formula	space group	theory	static SHG coefficient d for parallel polarizations in the optimal direction [pm/V]	zero-frequency second-order non-linear optical coefficient d of the powder [pm/V]
PbZrMoO6	R3m	r²SCAN, static, by perturbation theory	22.22	15.30
caesium cadmium bromide (CsCdBr3)	P63/mmc	the static χ⁽²⁾, static, by perturbation theory	0.00	0.00
PZT 50/50 (Pb2ZrTiO6)	Amm2	r²SCAN, static, by perturbation theory	13.83	8.01